Computed values

Within PBE, the (001) facet of gamma-tellurium dioxide (thickness t = 8.8 Å) is found to have an ionization potential of 6.92 eV.
Within LDA, a nanosheet of 3R-molybdenum diselenide (1L) is found to have an ionization potential of 5.61 eV.
Within PW91, a nanosheet of ZnBi2Te4 (space group R-3m, no. 166) (1L) is found to have an ionization potential of 5.06 eV.
The (001) surface of diamond cubic Si (space group Fd-3m) (10.9 Å film, hydrogen-capped) was studied in PW91, where its ionization potential equals 5.07 eV.
The (001) facet of MgSiO3 (magnesium metasilicate) (space group C2/m, no. 12) (thickness t = 11.1 Å) was studied in PBE, where its ionization potential equals 6.07 eV.
The (010) surface of Ag3SnP7 (space group P21/m) (16.5 Å film) was studied in r2SCAN+D3(BJ), where its ionization potential equals 5.27 eV.
Within optB86b-vdW, the (11-20) facet of Cd2MgS3 (space group P3m1, no. 156) (thickness t = 4.1 Å) is found to have an ionization potential of 6.31 eV.
As measured, GaSb (F-43m) has an ionisation energy of 4.71 eV (photothreshold). The (10-10) facet of 2H-gallium antimonide (thickness t = 3.8 Å) was studied in PBE, where its ionization potential equals 4.93 eV.
The (010) facet of orthorhombic cadmium diphosphide (thickness t = 8.2 Å) was studied in HSE06@PBE, where its ionization potential equals 5.26 eV.
Within PBEsol, a nanosheet of ordered In0.5Ga0.5Se (space group R3m, no. 160) (layer count 2) (remark: doubtful) is found to have an ionization potential of 5.77 eV.
The (110) facet of Cs2RbI3 (space group I4/mmm, no. 139) (thickness t = 7.5 Å) was studied in HSE06@PBE, where its ionization potential equals 6.15 eV.
Within LDA, the (010) facet of B2NAs (space group C2/m, no. 12) (thickness t = 6.6 Å) is found to have an ionization potential of 5.17 eV.